Calculated properties

At the ωB97X-D3(BJ) level, the bimolecular gas-phase exchange SiCl3CH3 + Al(CH3)3 → SiCl2(CH3)2 + Al(CH3)2Cl shows an entropy of reaction at 298 K and 1 bar of 5.6 J/(mol K) and a reaction zero-point energy change ΔE_ZPE of 4.7 kJ mol⁻¹. According to ωB97M-V/SMD//B3LYP-D4, the aqueous reaction of HF with the Si model cluster SiH3-SiH3 that cleaves its Si–Si bond (no added explicit waters, c(etchant) = 1 mol dm⁻³, adduct-free direct pathway) (remark: this method missed its lab check) has a gas-phase electronic contribution to the activation free energy at 25 °C of 174.6 kJ mol⁻¹, an implicit solvation contribution to the free energy barrier at 25 °C of -14.1 kJ mol⁻¹, a zero-point correction to the Gibbs free energy barrier at 25 °C of -1.4 kJ mol⁻¹, a thermal enthalpy term in the activation free energy at 25 °C of -2.3 kJ mol⁻¹ and a −TΔS‡ at 25 °C of 30.0 kJ mol⁻¹. According to LAK on r2SCAN geometries, a Ga atom (bonded to 4 O; to 5 O without the defect; 2.17 Å from the defect) at an O vacancy (charge +2; the missing O was bonded to 2 Ga and 2 Zn; nearest metals Ga at 2.2 Å, Zn at 2.4 Å, Zn at 2.5 Å, Ga at 2.6 Å and Ga at 3.2 Å) in amorphous Ga-Zn oxide (Ga:Zn = 1:1) (remark: such values missed their lab check; a learned potential made the glass) has a ⁷¹Ga quadrupolar coupling constant C_Q of -10.8 MHz. At the DD-PBE0 on HSE06 geometries level, a C–S defect pair (C_Si–S_C) in 4H-silicon carbide (4H polytype, charge +1, spin 1/2, on the hexagonal site of C and the quasi-cubic site of Si, about Cs symmetry, nucleus: Si with 4 C at 1.87 to 1.95 Å, 3.06 Å from the atom with the most spin, mean of 2 alike) (remark: the isotropic part lacks core polarization) shows a ²⁹Si isotropic hf coupling (Axx + Ayy + Azz)/3 of -19.6 MHz and a b(²⁹Si) (A∥ = a + 2b) of -1.77 MHz. At the HSE06 hybrid DFT level, interstitial H in amorphous In2O3 (in cells of 150 atoms) (150-atom sample no. 5, Fermi level at the conduction band minimum, against ½H2) (remark: a learned potential made the glass; not checked against measurements) shows a formation energy at the most stable site in charge state +1 of -1.56 eV, a formation energy at the most stable site in charge state -1 (hydride only at charge -1) of 1.57 eV and a defect formation energy at the lowest-energy site (q = -1, OH beside two trapped electrons) of 1.20 eV. At the PBEsol on HSE06 geometries level, a B–F defect pair (B_Si–F_O) in hafnon (hafnium orthosilicate) (charge +1, spin 1/2, about Cs symmetry, nucleus: Hf with 8 O at 2.10 to 2.31 Å, 4.01 Å from the atom with the most spin) (remark: the isotropic part lacks core polarization) shows a ¹⁷⁷Hf isotropic hyperfine parameter a_iso of -6.29 MHz and a dipolar ¹⁷⁷Hf hyperfine coupling constant T (A∥ = a_iso + 2T) of 1.06 MHz. According to r2SCAN-D4//ωB97X-D3(BJ), the gas-phase abstraction CrO2Cl2 + SiCl3 → CrO2Cl + SiCl4 (remark: the same calculation in ωB97M-V missed its lab check on transition metals' reaction enthalpies) has a ΔrH(298 K) of -115.4 kJ mol⁻¹. According to r2SCAN meta-GGA, an O atom (bonded to 2 Ga and 1 Zn; 3.51 Å from the defect) at interstitial H (charge -1; as H on metal; nearest metals In at 1.7 Å, Ga at 1.8 Å, Ga at 2.5 Å, Zn at 3.1 Å and Ga at 3.4 Å) in amorphous phase of In-Ga-Zn-O with 1:2:1 cation stoichiometry (remark: not checked against measurements; a learned potential made the glass; usually not the lowest form at this charge; includes a lasting rearrangement of the glass; without the cell's charged background, about 0.2 eV higher per unit of positive charge; with the core hole its sign may differ) has an initial-state ΔBE(O 1s) vs. the O mean in the defect-free film of 0.28 eV and an O 1s binding energy shift in the initial-state approximation, relative to the same atom without the defect of -0.46 eV. According to r2SCAN ΔSCF on r2SCAN+rVV10 geometries, a C atom (bonded to 3 H and O; C-O 1.47 Å; one of 2 alike) of intact adsorbed SiPh(OMe)3 on amorphous Al2O3 surface with OH at an areal density of 7.2 nm⁻² (coverage = 0.45/nm2) (remark: not checked against measurements; one small patch, and a learned potential made the glass; the surface is metastable, as it has a lower form) has a C 1s core-level shift referenced to C with 3 H neighbours and one O neighbour in SiPh(OMe)3 vapour of -0.01 eV, an initial-state part of the C 1s shift (relative to C bonded to 3 H and O in gaseous SiPh(OMe)3) of 0.94 eV and a final-state (screening) part of the C 1s shift (relative to C bonded to 3 H and O in gaseous SiPh(OMe)3) of -0.95 eV. According to HSE06 hybrid DFT, interstitial Cl near the interface of Si4O5N2 on Si(001) (0.1 Å into the Si from interface 2, bonded to 1 Si at charge +1, bonded to 1 Si at charge -1) (remark: one site in one model; shallow levels aren't counted; includes a wider rearrangement of the stack; the defect moves or rebonds away from this site) has a stable charge state at the Si VBM of 1 e and a thermodynamically stable charge state for EF at the Si CBM of -1 e. At the HSE06 hybrid DFT level, an Al–P defect pair (Al_Si–P_Si) in sinoite (disilicon dinitride oxide) (charge-state-specific ground-state geometry) (remark: not checked against measurements) shows a relaxation volume of the defect with charge 0 of 1.6 Å³, a strain derivative of the formation energy in charge state 0 under tensile biaxial strain in the (001) plane of -34 meV/% and a strain coefficient of the formation energy for uniaxial stress along [100], tension positive, charge state q = 0 of -22 meV/%. At the PBEsol on r2SCAN geometries level, niobium interstitial in amorphous W2C (geometry-optimized from the largest cavities, site average) (remark: the same calculation in r2SCAN missed its lab check; a learned potential made the glass; some hops end in hardly any well; an estimate, as the glass settled further at some sites; single hops understate the barrier to diffusion) shows a solution energy at the transition state of the lowest-barrier hop (bulk Nb reference) of 2.94 eV. At the HSE06 on r2SCAN geometries level, crystalline GaSb (F-43m) containing 6.25 C_Sb impurities per hundred Sb sites (1.1×10²¹ cm⁻³) (periodic doping, neutral charge state, lattice vectors held at pristine r2SCAN+rVV10 values, SOC off) (remark: not checked against measurements) shows a conduction band energy at the L point with respect to the CBM in the pristine host of 0.178 eV, a dopant-induced change in the L-valley offset from the conduction band edge of 0.359 eV, an undoped-host conduction valley offset from the CBM at 0.81 along Γ→X of 0.527 eV and a change from undoped to doped in the band-edge-referenced energy of the conduction valley 0.81 of the way from the zone centre to X of 0.431 eV. According to DFT (PBEsol), the band of the Hf-O stretch of OH bonded to Hf (mixed with the bend of OH bonded to Hf; the higher in wavenumber of 2 such; one mode per cell) at the reacting site before the step Hf-O-H* + HfCl4 → Hf-O-HfCl3* + HCl (earlier: HfCl4 binds at O-H and loses Cl as HCl, then H2O replaces the grafted group's Cl with OH, releasing HCl (three times)) on low-cristobalite SiO2(101) (single-silanol coverage: 4.9 nm⁻²) (cell area 1.6 nm²) (remark: not checked against measurements; less sure, as it couples to atoms that were held) has an IR intensity per cell with the field normal to the surface of 0.9 km/mol. At the HSE06 on r2SCAN geometries level, an O atom (bonded to 2 Ga; 1.76 Å from the defect) at interstitial H (charge +1; as a hydroxyl; nearest metals Ga at 2.5 Å, Ga at 2.6 Å, In at 2.7 Å, Ga at 3.2 Å and Ga at 3.4 Å) in In-Ga-O in the amorphous phase (In:Ga at. ratio 1:5) (remark: such values missed their lab check; a learned potential made the glass; includes a lasting rearrangement of the glass) shows a ¹⁷O C_Q of 4.90 MHz. According to transition-state theory on RPBE//r2SCAN+rVV10, the etch step *Ta + *Cl → TaCl(g) (the Ta is an adatom, and takes Cl from the terrace) on (110) surface of tantalum carrying 0.8 Cl per nm² on the terrace (1.23 nm² surface cell) (remark: not checked against measurements; a higher saddle may lie on the way; the products lie above the transition state) has a log10 of the rate constant for crossing the barrier (in s⁻¹) at 25 °C of 2.9, a log10 of the rate constant for crossing the barrier (in s⁻¹) at 250 °C of 7.2 and a log10 of the rate constant for crossing the barrier (in s⁻¹) at 600 °C of 9.5. At the r2SCAN+rVV10 level, polar o-HfO2 with 6.25% of the cations replaced by In and 1.56% of the O sites left vacant as compensation (lattice-matched to the polar phase's (111) plane under +2% biaxial strain, own minimum-energy orientation, cation disorder from a single Hf30In2O63 SQS) shows a crystal volume per cation-sublattice site of 34.05 Å³ and a mean in-plane stress (tensile positive) of 6.7 GPa. According to RPBE, the SiO2/Si(001) interface with a Si dangling bond backed by two Si and one O (model 3) (0.7 Å into the Si from interface 2, total charge 0, reaction: Si-H + H′2 → Si-H′ + HH′) (remark: one path at one site in one model; the products have a lower arrangement; the same calculation in HSE06 missed its lab check) has an E_final − [E(isolated neutral passivated site) + E(H2, gas)] of 1.10 eV. At the r2SCAN meta-GGA level, the recoil ejection of Cl from the surface of a-Si3N4 with NH2 and NH (reconstructed) + 3.4 HCl nm⁻² (kick along the outward normal to the Cl atom, which has no covalent bonds to the surface and lies 1.36 Å below the highest atom, 1.16 nm² cell at 0 K) (remark: a learned potential made the glass) shows a Cl-H distance at its nearest contact with the surface (before the kick) of 2.06 Å and an initial Bader charge of the Cl recoil atom of -0.79 e. According to r2SCAN meta-GGA, interstitial O near the interface of SiO2 on Si0.75Ge0.25(110) strained to Si (depth of 3.3 Å in amorphous SiO2 from interface 1, 2 Si neighbor(s) in charge state 0, 2 Si neighbor(s) in charge state -2) (remark: one site in one model; one charge is only metastable; its rebonding leaves an atom further out short of a bond; not converged with the cell's size; the same calculation in HSE06 missed its lab check) has a (-1/-2) charge transition level above the VBM of Si0.75Ge0.25 of 0.74 eV. According to LAK on r2SCAN geometries, an H atom (neighbours In at 1.82 Å (which has 4 O), In at 1.97 Å (5 O); nearest O at 2.50 and 2.70 Å) at an O vacancy holding one H (charge -1; as H on metal; the missing O was bonded to 4 In; nearest metals In at 2.0 Å, In at 2.2 Å, In at 2.3 Å, In at 2.4 Å and Zn at 3.3 Å) in In-Zn-O in the amorphous phase (In:Zn at. ratio 5:1) (remark: such values missed their lab check, which had only other elements; a learned potential made the glass; it may ionize in a larger cell; metals trap two of the electrons, and in HSE06 such forms are almost never as stable as charge +1) has a NQCC C_Q for ²H of 0.062 MHz and an asymmetry ηQ of the quadrupole coupling tensor of 0.16. According to r2SCAN+rVV10, the band of the O-H stretch of hydrogen-bonded OH bonded to two Hf (the higher in wavenumber of 2 such; one mode per cell) at the reacting site after the step O-H* + SiCl4 → O-SiCl3* + HCl on hydroxylated m-HfO2(-111) surface (OH coverage: 2.3 nm⁻² terminal, 2.3 nm⁻² bridging) (cell area 1.3 nm²) (remark: such values missed their lab check in r2SCAN+rVV10; the product may have lower forms; rough for a hydrogen-bonded group) has a Morse-estimated fundamental ν01 of 3197 cm-1. According to rev-vdW-DF2, the band of the scissor of SiH2 bonded to C and Si (one mode per cell) at the reacting site after the step SiH3CH3(g) → SiH2CH3* + H* (at the two atoms of one dimer (bare Si and bare Si)) on pristine Si(001)(2×1) (cell area 2.4 nm²) (remark: not checked against measurements; the product may have lower forms) has an IR intensity per cell with the field normal to the surface of 0.3 km/mol. At the level of a mean-field microkinetic model on rev-vdW-DF2 (worse than guessing on published processes), thermal ABC-type ALD of Mo3Si (A = MoCl5, B = SiHCl3, C = H2) on Si-terminated Mo3Si(110) (doses: 10 Pa for 2 s then 100 Pa for 10 s then 100 Pa for 10 s, with 5 s purges) (remark: this model missed its lab check; some by-products' volatility is assumed; no growth of Mo3Si; that may be false, as this functional puts deposition too far uphill; the amount may depend on the film's assumed reach; not yet steady) shows a net Mo loading per cycle at T = 300 °C of -0.075 atoms/nm² and a net Si loading per cycle at T = 300 °C of -0.034 atoms/nm².